Calculated properties

At the GGA-PBEsol level, Ni3Pt2Fe5 [P2/m] (at 12 GPa) shows a longest distance from Fe to its first shell of neighbours of 2.649 Å and a change in volume of -4.728 %. According to MACE-MPA-0 (machine-learned potential), LaGaGe [P-6m2] has a volume of 23.5 Å³/atom. According to r²SCAN, Ga2AlP3 [P3m1] has a calculated smallest direct gap of 2.371 eV. At the PET-MAD-S 1.6+D3(BJ) (machine-learned potential) level, trigonal Se [P3221] (+1.6% biaxial strain in the (0001) plane) (remark: doubtful: it relaxed to a cell whose proportions differ from the given one's by over 8%) shows an energy relative to the unstrained cell of 0.791 meV/atom and a mean in-plane stress, positive in tension of 0.251 GPa.